Computed values

SnSi₇ (space group No. 215), substitutional Sb impurity at the Sn site (Sb_Sn), 1/4 substitution; PBE; unit-cell parameter a: 5.605 Å; doped-site bond distance d_avg, averaged over the 4 nearest neighbours: 2.588 Å; lattice volume change on a per-atom basis: -0.347 %